Q: What does PBE0-D3(BJ)//ωB97X-D3(BJ) give for the gas-phase EI fragmentation SbHBr + e⁻ → [SbBr]⁺ + H + 2e⁻ (remark: not checked against measurements)?
A: The thermochemical threshold at 0 K is 10.69 eV.

Q: What does DFT (r2SCAN) give for an extra Cl atom in amorphous Ru50Ta50 (mean over cells, without zero-point energy) (remark: not checked against measurements; a site's energy may be too low, if the glass itself settled; a learned potential made the glass)?
A: The solution energy E_sol at the lowest-energy site (per atom, referenced to Cl2 gas) is 0.74 eV.

Task: estimate the ωB97M-V//ωB97X-D3(BJ) result for gaseous Te(iPr)2 (name: diisopropyltellurium) (remark: not checked against measurements).
Answer: IP_vert 7.49 eV and AIE 7.44 eV

Task: estimate the HSE06 on r²SCAN+rVV10 geometries result for vacancy-compensated Y-doped Pca2₁ Hf0.5Zr0.5O2, Y on 6.25% of cation sites and vacancies on 1.56% of O sites ((111)-oriented film at 0% biaxial strain, single Hf15Zr15Y2O63 special quasirandom structure, lowest unconstrained polarization-switching path found for 32 formula units).
Answer: theoretical bandgap (at the transition state) 5.31 eV

Task: estimate the scalar-relativistic Hartree-Fock result for an isolated system of one neutral potassium atom and one neutral gallium atom (lowest potential curve found, separated-atom asymptote set to zero) (remark: not checked against measurements).
Answer: interaction energy ΔE_int at 0.2 Å 10954.7 eV, interaction energy ΔE_int at 0.25 Å 6702.6 eV, interaction energy ΔE_int at 0.3 Å 4321.6 eV, interaction energy ΔE_int at 0.35 Å 2937.2 eV, interaction energy ΔE_int at 0.4 Å 2092.9 eV and interaction energy ΔE_int at 0.45 Å 1542.3 eV

Q: What does r²SCAN on r²SCAN+rVV10 geometries give for a C atom (bonded to H, N and C, and to W of the surface; one of 2 alike) of intact adsorbed imidazole on bare W(110) surface (adsorbate coverage of 0.88 per nm²)?
A: The ground-state partial charge on C from Bader analysis is 0.15 e, the final-state Bader charge of C, including the core-hole charge is -0.84 e, the number of electrons gained by the adsorbate on core-hole formation from Bader analysis, which overestimates the charge transfer is 0.85 and the spread of initial-state C 1s binding-energy shifts over like sites (maximum minus minimum) is 0.31 eV.

Task: estimate the transition-state theory on RPBE//r²SCAN+rVV10 result for the etch step *Pt + *O → PtO(g) (the Pt is an adatom, and takes O from the terrace) on Pt(111) with 0.9 O per nm² on its terrace (1.07 nm² cell) (remark: not checked against measurements; its electronic state is in doubt; the products lie above the transition state).
Answer: log10(k/s⁻¹) for barrier crossing at 25 °C 5.0, log10(k/s⁻¹) for barrier crossing at 250 °C 8.5 and log10(k/s⁻¹) for barrier crossing at 600 °C 10.4

Task: estimate the transition-state theory on r²SCAN+rVV10 result for the reaction O-H* + HfCp(OMe)3 → O-Hf(C5H5)(OMe)2* + MeOH (HfCp(OMe)3 = (cyclopentadienyl)trimethoxohafnium) at a full inhibitor layer of acetic acid (bound by AcOH + OH* → C2H3O2* + H2O; 3.4 per nm²), less one molecule per cell, on amorphous SiO2 surface bearing 4.1 OH groups per nm² (1.45 nm² surface unit cell, gas-phase pressure of 10 Pa) (remark: not checked against measurements; one patch of a glass that a learned potential made; the slab has a lower form; with estimated vibrations).
Answer: Arrhenius activation energy at 250 °C, relative to the adsorbed state 0.53 eV, log10 of the pre-exponential factor for the reaction from the adsorbed state in s⁻¹ at 250 °C 13.1, log10 of the first-order rate constant for reaction of the adsorbed species, in s⁻¹, at 250 °C 8.0, log10 of the reverse rate constant in s⁻¹ at 250 °C 7.4, k_B T² d ln k_des/dT for the gaseous product at 250 °C 0.48 eV and log10 of the pre-exponential factor for product desorption in s⁻¹ at 250 °C 16.9

Q: What does ωB97M-V//ωB97X-D3(BJ) give for the product complex of the gas-phase reaction Al(CH3CH(CH3)O)(CH3)2 + SiF(OSiH3)3 → Al(CH3)2F + Si(OSiH3)3(OCH(CH3)2) (singlet; second reactant: a molecular model of a fluoride; surface modeled: silica) (remark: not checked against measurements)?
A: The enthalpy relative to the separated reactants at 298 K is -133.9 kJ mol⁻¹.

Task: estimate the ωB97X-D3(BJ) result for gaseous Y(OH)3⁻ (doublet, anion of: trihydroxoyttrium) (remark: a structure keeps a stray imaginary mode).
Answer: Y Hirshfeld charge 0.14 e, Hirshfeld charge per hydroxo ligand -0.38 e, Hirshfeld spin population on the Y atom 0.95 and Hirshfeld spin population on each OH ligand 0.02

Q: What does r²SCAN-D4/SMD//B3LYP-D4 give for aqueous-phase B–O bond scission by HF + H3O⁺ in the B2O3 model cluster B(OH)2-OB(OH)2 (associative mechanism, 3 additional explicit waters, preformed etchant complex at 1 mol/L) (remark: this method missed its lab check; the change with temperature is unreliable)?
A: The log₁₀(k_TST/s⁻¹) per bond (80 °C, [preassociated etchant] = 1 M) is 4.6.

Task: estimate the DFT (r2SCAN) result for tetragonal-phase ZrO2 with space group P42/nmc (film constrained in plane to the (111) net of the polar phase, biaxially strained by -3%, in its own energetically favored orientation) (remark: not checked against measurements; the tetragonal cell is distorted, and is tetragonal only on average).
Answer: theoretical bandgap 4.76 eV